DFT results

formula  case  theory  remark  energy change from the stoichiometric interface (relative to O2 and F2 at 0 K, uncorrected) [eV per O replaced]
a shorted capacitor of polar (Pca21) Hf0.5Zr0.5O2 (111) between Ru(0001) electrodes  6 cation planes thick, ordered alloy, hcp Ru strained to fit the film, abrupt single-domain model, polarization counted from cubic fluorite, with 1/2 O removed and 1/2 F added for each outermost cation at its top interface, polarized away from the top interface  r2SCAN+rVV10  not checked against measurements; includes any change in the interface's reconstruction  -0.12